Calculated properties

Q: What does hybrid DFT (HSE06) give for Y3Sc2InN6 (P2/m)?
A: The theoretical band gap is 1.60 eV.

Task: estimate the DFT (PBEsol) result for a C54-titanium disilicide(001) slab (12.7 Å thick film).
Answer: electronic DOS in a window of about ±0.2 eV centered on the Fermi energy 0.563 states/eV per atom